Computed values

- NbVCo (Amm2), (001) surface: DFT-r2SCAN surface energy γ 2.78 J/m2